Computed values

Crystal  Space group  Method  Theoretical bandgap energy E_g from HISS [eV]  Theoretical difference between the lowest direct and fundamental band gaps (E_dir − E_g) in HISS [eV]
orthorhombic KCaBr₃  Cmcm  HISS  6.25  0.00